DFT results

formula  symmetry  theory  formation enthalpy [eV atom⁻¹]
La3YO6  P3m1, no. 156  PBEsol  -3.53
Pt3PdSi2  Amm2  MACE-MPA-0 (machine-learned potential)  -0.67